Simulation summary

## W3V8Zr (space group P3m1)
r2SCAN results
unscreened Drude ħω_p: 3.01 eV
smallest eigenvalue of the unscreened plasma frequency tensor: 2.03 eV
lowest plasmon energy: 21.34 eV
solar absorptance at zero transmittance: 38 %
daylight transmittance of a 10 nm film: 12 %
hyperbolic window width: 0.00 eV

## W2RuB2 (space group P4/mnc)
r2SCAN results
atomic volume: 11.1 Å3/atom

## Mn3Fe2Nb(PO4)6 (space group P1)
r²SCAN+U results
average net Bader charge per Mn atom: 1.98 e
average net Bader charge per Fe atom: 1.57 e
average net Bader charge per Nb atom: 2.99 e
average net Bader charge per P atom: 3.90 e
average net Bader charge per O atom: -1.48 e

## Y4SbPSe2 (space group P2/m)
r²SCAN+rVV10 results
Y-4d N(EF) per eV per Y atom: 0.61
Sb-5s N(EF) per eV per Sb atom: 0.003
Sb-5p N(EF) per eV per Sb atom: 0.11
P-3p N(EF) per eV per P atom: 0.065
Se-4p N(EF) per eV per Se atom: 0.077

## Co4IrS8 (space group C2/m)
r2SCAN results
Pugh's ratio B/G: 1.58
longitudinal sound velocity vL: 5.71 km/s
shear wave velocity: 3.34 km/s
average acoustic velocity: 3.71 km/s
ΘD: 443 K
minimum lattice contribution to the thermal conductivity: 1.1 W/(m·K)

## GaLaCa2N (space group P4/mmm)
r2SCAN results
mean Bader atomic volume of calcium: 15.0 Å3
mean Bader atomic volume of lanthanum: 25.0 Å3
mean Bader atomic volume of gallium: 46.1 Å3
mean Bader atomic volume of nitrogen: 18.1 Å3

## La3Pd (space group Cmcm)
r2SCAN results
Drude plasma energy ħΩ_p: 2.75 eV
root-mean-square Fermi velocity: 2.72 ×10⁵ m/s
product of electrical resistivity ρ and carrier mean free path λ: 19.2 ×10⁻¹⁶ Ω m²
ωp,min: 2.55 eV
largest intraband plasma frequency: 2.88 eV
resistivity scaling figure of merit ρλ for the best axis: 17.5 ×10⁻¹⁶ Ω m²

## Al3PtLa2 (space group P6_3/mmc)
r2SCAN results
average net Bader charge per La atom: 1.09 e
average net Bader charge per Pt atom: -3.19 e
average net Bader charge per Al atom: 0.34 e

## AuHf2Sb3 (space group P-4m2), 121Sb Mössbauer resonance
r2SCAN results
site-averaged isomer shift δIS (rel. to InSb): 0.64 mm/s

## Sr5Ag2In (space group I4/mcm)
r2SCAN results
4d orbital population per Ag atom (occupied states): 9.9
centre of gravity of the occupied Ag 4d states with respect to the Fermi energy: -5.07 eV
5s orbital population per In atom (occupied states): 1.7
centre of gravity of the occupied In 5s states with respect to the Fermi energy: -5.15 eV
5p orbital population per In atom (occupied states): 3.6
centre of gravity of the occupied In 5p states with respect to the Fermi energy: -1.02 eV

## NpLa3Tl4S8 (space group R-3m)
r²SCAN+rVV10 results
total magnetic moment per atom: 0.00 Bohr magnetons per atom

## K3Rb2CsF6 (space group C2/m)
r2SCAN results
mean Bader atomic volume of cesium: 33.5 Å3
mean Bader atomic volume of rubidium: 26.1 Å3
mean Bader atomic volume of potassium: 20.1 Å3
mean Bader atomic volume of fluorine: 18.3 Å3

## RbNaFe2Br8 (space group C2/m)
r²SCAN+U+rVV10 shifted to the HSE06 gap results
long-wavelength limit of the optical refractive index n∞: 1.82
ε∞: 3.32
real refractive index (589 nm): 1.92
optical birefringence (λ → ∞): 0.037
Δn at 589 nm: 0.049
Abbe number Vd: 8.6

## AuLaO2 (space group P6_3/mmc)
r2SCAN results
5d orbital population per La atom (occupied states): 1.1
centre of gravity of the occupied La 5d states with respect to the top of the valence band: -2.82 eV
4f orbital population per La atom (occupied states): 0.2
centre of gravity of the occupied La 4f states with respect to the top of the valence band: -1.61 eV
5d orbital population per Au atom (occupied states): 9.4
centre of gravity of the occupied Au 5d states with respect to the top of the valence band: -2.21 eV

## ZnNi3Zr2 (space group P6_3/mmc)
r2SCAN results
mean Bader atomic volume of zirconium: 14.3 Å3
mean Bader atomic volume of nickel: 14.5 Å3
mean Bader atomic volume of zinc: 13.7 Å3

## Sn2In3RhY3 (space group P-62m)
r2SCAN results
Y-4d N(EF) per eV per Y atom: 0.48
Rh-4d N(EF) per eV per Rh atom: 0.24
In-5s N(EF) per eV per In atom: 0.018
In-5p N(EF) per eV per In atom: 0.13
Sn-5s N(EF) per eV per Sn atom: 0.011
Sn-5p N(EF) per eV per Sn atom: 0.087

## Zr2TiNi2Pd2As4 (space group Pm)
r2SCAN results
(ρλ)_max (worst transport axis): 190 ×10⁻¹⁶ Ω m²

## N4H14S2O8 (space group P-1)
r²SCAN+rVV10 results
effective hole mass 6° away from the [1−1−1] direction: 5.1 m_0
effective hole mass 19° away from the [1−11] direction: 12 m_0
effective hole mass 13° away from the [110] direction: 29 m_0

## Cu2Rh3Ca (space group P6/mmm)
r2SCAN results
Rh–Cu nearest-neighbor distance: 2.54 Å
Ca–Cu nearest-neighbor distance: 3.01 Å

## BaSnO3 (barium stannate) (space group R-3m)
r²SCAN shifted to the HSE06 gap results
direct-transition absorption onset at α = 1 × 10⁴ cm⁻¹: 4.72 eV
calculated absorption threshold measured from the band-gap energy: 0.73 eV
direct-transition absorption onset at α = 10 × 10⁴ cm⁻¹: 5.51 eV
direct absorption coefficient at 589 nm: 0.00 per μm
ideal solar cell efficiency η (thickness L = 0.5 μm, direct absorption): 0.0 %

## LaNi3Pt2 (space group Cmmm)
r2SCAN results
CIELAB lightness: 82
redness (a*): 1
b* value: 2
CIELAB chroma C*: 3

## VLi2Rb3F8 (space group P-3m1)
r²SCAN+U shifted to the HSE06 gap results
long-wavelength limit of the optical refractive index n∞: 1.44
ε∞: 2.06
real refractive index (589 nm): 1.44
optical birefringence (λ → ∞): 0.000
Δn at 589 nm: 0.001
Abbe number Vd: 86

## Ca3IrGa3Ge2 (space group P-62m)
r2SCAN results
Ir–Ga nearest-neighbor distance: 2.68 Å
Ga–Ge nearest-neighbor distance: 2.74 Å
Ca–Ir nearest-neighbor distance: 2.92 Å

## MnMgTe2 (space group P-4m2)
r²SCAN+rVV10 results
mean Bader atomic volume of magnesium: 7.6 Å3
mean Bader atomic volume of manganese: 17.3 Å3
mean Bader atomic volume of tellurium: 51.8 Å3

## Fe3BO3F3 (space group P6_3/m)
r²SCAN+U results
formation energy: -2.28 eV per atom

## CeSrGe2O7 (space group C2)
HSE06 results
calculated direct band gap: 4.09 eV
calculated electronic band gap Eg with SOC included: 4.00 eV

## Pt3IrSc2Si4 (space group P-4m2)
r2SCAN results
3d orbital population per Sc atom (occupied states): 1.8
centre of gravity of the occupied Sc 3d states with respect to the Fermi energy: -2.27 eV
5d orbital population per Ir atom (occupied states): 8.1
centre of gravity of the occupied Ir 5d states with respect to the Fermi energy: -3.78 eV
5d orbital population per Pt atom (occupied states): 8.9
centre of gravity of the occupied Pt 5d states with respect to the Fermi energy: -4.96 eV

## AuAc3O6 (space group P2/m)
r2SCAN results
5d orbital population per Au atom (occupied states): 8.8
centre of gravity of the occupied Au 5d states with respect to the top of the valence band: -3.92 eV
6d orbital population per Ac atom (occupied states): 1.1
centre of gravity of the occupied Ac 6d states with respect to the top of the valence band: -2.13 eV
5f orbital population per Ac atom (occupied states): 0.4
centre of gravity of the occupied Ac 5f states with respect to the top of the valence band: -1.56 eV

## Pt2Pd9Rh (space group P4/mmm)
r2SCAN results
average net Bader charge per Rh atom: 0.13 e
average net Bader charge per Pd atom: 0.04 e
average net Bader charge per Pt atom: -0.24 e

## OsGdB2 (space group Pnma)
r2SCAN results
C11: 356 GPa
C12: 94.9 GPa
C13: 137 GPa
C22: 412 GPa
C23: 146 GPa
C33: 368 GPa

## ThGe2 (space group Cmcm)
r2SCAN results
⟨ε2^inter⟩ (800–2500 nm): 40

## Sr4AsS2 (space group Cmcm)
r²SCAN+rVV10 results
magnitude of the S quadrupole coupling constant: 0.762 MHz
highest nuclear quadrupole resonance frequency of sulfur: 0.399 MHz